{"formula": "hafnon (hafnium(IV) silicate)", "case": "Al incorporated on the Si sublattice complexed with Ti incorporated on the Hf sublattice, energetically preferred configuration in each charge state", "xc": "DD-r2SCAN", "remark": "the supercell may bias an open shell's anisotropy; not checked against measurements", "P_min (q = 0), lowest principal value of the elastic dipole tensor P_ij (P > 0 for expansion) [eV]": -7.9, "intermediate principal elastic dipole component, charge 0 (sign convention: positive = expansive) [eV]": -0.7, "largest eigenvalue of the defect force-dipole tensor at charge 0 (positive when the defect expands the lattice) [eV]": 4.6}
{"formula": "wurtzite gallium mononitride", "sg": "No. 186", "case": "In incorporated on the Ga sublattice complexed with the Ga self-interstitial, energetically preferred configuration in each charge state", "xc": "r²SCAN", "remark": "not checked against measurements", "lowest principal value of the elastic dipole tensor for q = +3, E_F = E_VBM (positive = expansive) [eV]": 21.6, "intermediate principal value of the force dipole tensor (elastic dipole, positive for dilation of the crystal) in the +3 charge state, E_F at the valence band top [eV]": 30.9, "highest principal component of the elastic dipole tensor, P_max (charge state +3, Fermi level at the valence band maximum, positive for expansion of the host) [eV]": 33.1}
{"formula": "low quartz (silicon(IV) oxide)", "case": "Ge incorporated on the Si sublattice complexed with the O self-interstitial, energetically preferred configuration in each charge state", "xc": "DD-r2SCAN", "remark": "the supercell may bias an open shell's anisotropy; not checked against measurements", "lowest principal value of the elastic dipole tensor for q = -1, E_F = E_VBM (positive = expansive) [eV]": 0.4, "intermediate principal value of the force dipole tensor (elastic dipole, positive for dilation of the crystal) in the -1 charge state, E_F at the valence band top [eV]": 2.3, "highest principal component of the elastic dipole tensor, P_max (charge state -1, Fermi level at the valence band maximum, positive for expansion of the host) [eV]": 7.6}
{"formula": "monoclinic HfO2", "sg": "P21/c", "case": "Mg on Hf's site next to W on Hf's site, in its lowest form at each charge", "xc": "DD-r2SCAN", "remark": "not checked against measurements", "P_min (q = 0), lowest principal value of the elastic dipole tensor P_ij (P > 0 for expansion) [eV]": -12.3, "intermediate principal elastic dipole component, charge 0 (sign convention: positive = expansive) [eV]": -7.9, "largest eigenvalue of the defect force-dipole tensor at charge 0 (positive when the defect expands the lattice) [eV]": -7.0}
{"formula": "wurtzite beryllium monoxide", "sg": "No. 186", "case": "Li incorporated on the Be sublattice complexed with H in an interstitial position, energetically preferred configuration in each charge state", "xc": "r²SCAN", "remark": "the pair may not be bound; not checked against measurements", "lowest principal value of the elastic dipole tensor for q = -2, E_F = E_VBM (positive = expansive) [eV]": 9.2, "intermediate principal value of the force dipole tensor (elastic dipole, positive for dilation of the crystal) in the -2 charge state, E_F at the valence band top [eV]": 21.3, "highest principal component of the elastic dipole tensor, P_max (charge state -2, Fermi level at the valence band maximum, positive for expansion of the host) [eV]": 22.4}
{"formula": "alpha-aluminum(III) oxide", "sg": "No. 167", "case": "C in an interstitial position, energetically preferred configuration in each charge state", "xc": "r²SCAN", "remark": "a doubtful state; not checked against measurements", "lowest principal value of the elastic dipole tensor for q = -2, E_F = E_VBM (positive = expansive) [eV]": 3.1, "intermediate principal value of the force dipole tensor (elastic dipole, positive for dilation of the crystal) in the -2 charge state, E_F at the valence band top [eV]": 32.8, "highest principal component of the elastic dipole tensor, P_max (charge state -2, Fermi level at the valence band maximum, positive for expansion of the host) [eV]": 38.2}
{"formula": "cubic boron monoarsenide", "sg": "No. 216", "case": "Hf in an interstitial position, most stable configuration on the diffusion path", "xc": "PBEsol", "remark": "not checked against measurements", "P_min (q = 0), lowest principal value of the elastic dipole tensor P_ij (P > 0 for expansion) [eV]": 12.3, "intermediate principal elastic dipole component, charge 0 (sign convention: positive = expansive) [eV]": 12.3, "largest eigenvalue of the defect force-dipole tensor at charge 0 (positive when the defect expands the lattice) [eV]": 43.5}
{"formula": "4H-carborundum", "case": "Al incorporated on the Si sublattice complexed with Al incorporated on the Si sublattice, energetically preferred configuration in each charge state", "xc": "HSE06", "remark": "the spin is unsure; not checked against measurements", "P_min (q = 0), lowest principal value of the elastic dipole tensor P_ij (P > 0 for expansion) [eV]": 5.9, "intermediate principal elastic dipole component, charge 0 (sign convention: positive = expansive) [eV]": 8.7, "largest eigenvalue of the defect force-dipole tensor at charge 0 (positive when the defect expands the lattice) [eV]": 16.7}
{"formula": "diamond cubic Si", "sg": "Fd-3m", "case": "Ga on Si's site next to Pt on Si's site, in its lowest form at each charge", "xc": "r²SCAN", "lowest principal value of the elastic dipole tensor for q = +1, E_F = E_VBM (positive = expansive) [eV]": 0.0, "intermediate principal value of the force dipole tensor (elastic dipole, positive for dilation of the crystal) in the +1 charge state, E_F at the valence band top [eV]": 1.5, "highest principal component of the elastic dipole tensor, P_max (charge state +1, Fermi level at the valence band maximum, positive for expansion of the host) [eV]": 1.5}
{"formula": "cubic diamond (carbon)", "case": "substitutional B complexed with substitutional Be, energetically preferred configuration in each charge state", "xc": "DD-r2SCAN", "lowest principal value of the elastic dipole tensor for q = -1, E_F = E_VBM (positive = expansive) [eV]": 5.4, "intermediate principal value of the force dipole tensor (elastic dipole, positive for dilation of the crystal) in the -1 charge state, E_F at the valence band top [eV]": 23.1, "highest principal component of the elastic dipole tensor, P_max (charge state -1, Fermi level at the valence band maximum, positive for expansion of the host) [eV]": 23.1}
{"formula": "beta-gallium sesquioxide", "case": "N incorporated on the O sublattice complexed with S incorporated on the O sublattice, energetically preferred configuration in each charge state", "xc": "r²SCAN", "remark": "not checked against measurements", "lowest principal value of the elastic dipole tensor for q = +3, E_F = E_VBM (positive = expansive) [eV]": 6.6, "intermediate principal value of the force dipole tensor (elastic dipole, positive for dilation of the crystal) in the +3 charge state, E_F at the valence band top [eV]": 15.7, "highest principal component of the elastic dipole tensor, P_max (charge state +3, Fermi level at the valence band maximum, positive for expansion of the host) [eV]": 29.1}
{"formula": "monoclinic ZrO2", "sg": "P21/c", "case": "F on O's site next to Mg on Zr's site, in its lowest form at each charge", "xc": "r²SCAN", "remark": "not checked against measurements", "lowest principal value of the elastic dipole tensor for q = -1, E_F = E_VBM (positive = expansive) [eV]": -4.6, "intermediate principal value of the force dipole tensor (elastic dipole, positive for dilation of the crystal) in the -1 charge state, E_F at the valence band top [eV]": -0.1, "highest principal component of the elastic dipole tensor, P_max (charge state -1, Fermi level at the valence band maximum, positive for expansion of the host) [eV]": 3.0}
{"formula": "ordered Hf0.5Zr0.5O2", "sg": "No. 7", "case": "La incorporated on the Zr sublattice complexed with Ti incorporated on the Hf sublattice, chemically ordered alloy, most stable configuration at every charge state", "xc": "r²SCAN", "remark": "the pair may not be bound; the supercell may bias an open shell's anisotropy; not checked against measurements", "lowest principal value of the elastic dipole tensor for q = -3, E_F = E_VBM (positive = expansive) [eV]": 13.4, "intermediate principal value of the force dipole tensor (elastic dipole, positive for dilation of the crystal) in the -3 charge state, E_F at the valence band top [eV]": 24.6, "highest principal component of the elastic dipole tensor, P_max (charge state -3, Fermi level at the valence band maximum, positive for expansion of the host) [eV]": 31.4}
{"formula": "rhombohedral perovskite lanthanum aluminium oxide", "case": "N incorporated on the O sublattice complexed with a La vacancy defect, energetically preferred configuration in each charge state", "xc": "DD-r2SCAN", "remark": "rough, as the host's stress is far from linear; the supercell may bias an open shell's anisotropy; not checked against measurements", "lowest principal value of the elastic dipole tensor for q = -3, E_F = E_VBM (positive = expansive) [eV]": -0.8, "intermediate principal value of the force dipole tensor (elastic dipole, positive for dilation of the crystal) in the -3 charge state, E_F at the valence band top [eV]": 4.5, "highest principal component of the elastic dipole tensor, P_max (charge state -3, Fermi level at the valence band maximum, positive for expansion of the host) [eV]": 8.3}
{"formula": "diamond-cubic germanium", "sg": "No. 227", "case": "N–vacancy pair, energetically preferred configuration in each charge state", "xc": "DD-r2SCAN", "P_min (q = 0), lowest principal value of the elastic dipole tensor P_ij (P > 0 for expansion) [eV]": -28.3, "intermediate principal elastic dipole component, charge 0 (sign convention: positive = expansive) [eV]": -17.8, "largest eigenvalue of the defect force-dipole tensor at charge 0 (positive when the defect expands the lattice) [eV]": 0.5}
{"formula": "rutile germanium(IV) oxide", "sg": "No. 136", "case": "Si incorporated on the Ge sublattice complexed with an O vacancy defect, energetically preferred configuration in each charge state", "xc": "HSE06", "remark": "not checked against measurements", "P_min (q = 0), lowest principal value of the elastic dipole tensor P_ij (P > 0 for expansion) [eV]": -16.6, "intermediate principal elastic dipole component, charge 0 (sign convention: positive = expansive) [eV]": -1.4, "largest eigenvalue of the defect force-dipole tensor at charge 0 (positive when the defect expands the lattice) [eV]": 4.4}
{"formula": "cubic yttrium sesquioxide", "case": "Al incorporated on the Y sublattice complexed with the O self-interstitial, energetically preferred configuration in each charge state", "xc": "DD-r2SCAN", "remark": "not checked against measurements", "lowest principal value of the elastic dipole tensor for q = +2, E_F = E_VBM (positive = expansive) [eV]": -10.0, "intermediate principal value of the force dipole tensor (elastic dipole, positive for dilation of the crystal) in the +2 charge state, E_F at the valence band top [eV]": -5.8, "highest principal component of the elastic dipole tensor, P_max (charge state +2, Fermi level at the valence band maximum, positive for expansion of the host) [eV]": 3.8}
{"formula": "wurtzite zinc monoxide", "case": "Pd in an interstitial position, most stable configuration on the diffusion path", "xc": "PBEsol", "remark": "a rival form or path lies close; the supercell may bias an open shell's anisotropy; not checked against measurements", "lowest principal value of the elastic dipole tensor for q = +1, E_F = E_VBM (positive = expansive) [eV]": 16.5, "intermediate principal value of the force dipole tensor (elastic dipole, positive for dilation of the crystal) in the +1 charge state, E_F at the valence band top [eV]": 16.5, "highest principal component of the elastic dipole tensor, P_max (charge state +1, Fermi level at the valence band maximum, positive for expansion of the host) [eV]": 19.8}
{"formula": "zinc blende gallium monophosphide", "sg": "No. 216", "case": "Ir incorporated on the Ga sublattice, energetically preferred configuration in each charge state", "xc": "r²SCAN", "remark": "not checked against measurements", "lowest principal value of the elastic dipole tensor for q = +1, E_F = E_VBM (positive = expansive) [eV]": -3.5, "intermediate principal value of the force dipole tensor (elastic dipole, positive for dilation of the crystal) in the +1 charge state, E_F at the valence band top [eV]": -3.3, "highest principal component of the elastic dipole tensor, P_max (charge state +1, Fermi level at the valence band maximum, positive for expansion of the host) [eV]": 2.7}
{"formula": "zinc blende aluminium arsenide", "sg": "No. 216", "case": "Cr incorporated on the Al sublattice, energetically preferred configuration in each charge state", "xc": "HSE06", "remark": "not checked against measurements", "P_min (q = 0), lowest principal value of the elastic dipole tensor P_ij (P > 0 for expansion) [eV]": -1.6, "intermediate principal elastic dipole component, charge 0 (sign convention: positive = expansive) [eV]": -1.2, "largest eigenvalue of the defect force-dipole tensor at charge 0 (positive when the defect expands the lattice) [eV]": 4.8}
{"formula": "hexagonal lanthanum sesquioxide", "case": "Hf incorporated on the La sublattice complexed with an O vacancy defect, energetically preferred configuration in each charge state", "xc": "DD-r2SCAN", "remark": "not checked against measurements", "lowest principal value of the elastic dipole tensor for q = +3, E_F = E_VBM (positive = expansive) [eV]": -9.6, "intermediate principal value of the force dipole tensor (elastic dipole, positive for dilation of the crystal) in the +3 charge state, E_F at the valence band top [eV]": -9.3, "highest principal component of the elastic dipole tensor, P_max (charge state +3, Fermi level at the valence band maximum, positive for expansion of the host) [eV]": 0.7}
{"formula": "periclase (magnesium monoxide)", "case": "Li incorporated on the Mg sublattice complexed with Li incorporated on the Mg sublattice, energetically preferred configuration in each charge state", "xc": "HSE06", "remark": "the supercell may bias an open shell's anisotropy; not checked against measurements", "lowest principal value of the elastic dipole tensor for q = -1, E_F = E_VBM (positive = expansive) [eV]": -2.1, "intermediate principal value of the force dipole tensor (elastic dipole, positive for dilation of the crystal) in the -1 charge state, E_F at the valence band top [eV]": 0.8, "highest principal component of the elastic dipole tensor, P_max (charge state -1, Fermi level at the valence band maximum, positive for expansion of the host) [eV]": 3.7}
{"formula": "wurtzite AlN", "sg": "P63mc", "case": "Ca on Al's site next to interstitial H, in its lowest form at each charge", "xc": "DD-r2SCAN", "remark": "not checked against measurements", "P_min (q = 0), lowest principal value of the elastic dipole tensor P_ij (P > 0 for expansion) [eV]": 15.9, "intermediate principal elastic dipole component, charge 0 (sign convention: positive = expansive) [eV]": 20.6, "largest eigenvalue of the defect force-dipole tensor at charge 0 (positive when the defect expands the lattice) [eV]": 20.7}
{"formula": "cubic zinc monoselenide", "case": "In incorporated on the Zn sublattice complexed with a Se vacancy defect, energetically preferred configuration in each charge state", "xc": "r²SCAN", "remark": "not checked against measurements", "lowest principal value of the elastic dipole tensor for q = +1, E_F = E_VBM (positive = expansive) [eV]": 0.6, "intermediate principal value of the force dipole tensor (elastic dipole, positive for dilation of the crystal) in the +1 charge state, E_F at the valence band top [eV]": 3.3, "highest principal component of the elastic dipole tensor, P_max (charge state +1, Fermi level at the valence band maximum, positive for expansion of the host) [eV]": 3.3}
{"formula": "ZB gallium monoarsenide", "case": "Mg incorporated on the Ga sublattice complexed with an As vacancy defect, energetically preferred configuration in each charge state", "xc": "HSE06", "P_min (q = 0), lowest principal value of the elastic dipole tensor P_ij (P > 0 for expansion) [eV]": -6.7, "intermediate principal elastic dipole component, charge 0 (sign convention: positive = expansive) [eV]": -3.5, "largest eigenvalue of the defect force-dipole tensor at charge 0 (positive when the defect expands the lattice) [eV]": -0.7}
{"formula": "bixbyite diindium trioxide", "case": "Hf incorporated on the In sublattice complexed with Mg incorporated on the In sublattice, energetically preferred configuration in each charge state", "xc": "r²SCAN", "remark": "not checked against measurements", "P_min (q = 0), lowest principal value of the elastic dipole tensor P_ij (P > 0 for expansion) [eV]": -7.4, "intermediate principal elastic dipole component, charge 0 (sign convention: positive = expansive) [eV]": -6.6, "largest eigenvalue of the defect force-dipole tensor at charge 0 (positive when the defect expands the lattice) [eV]": -6.3}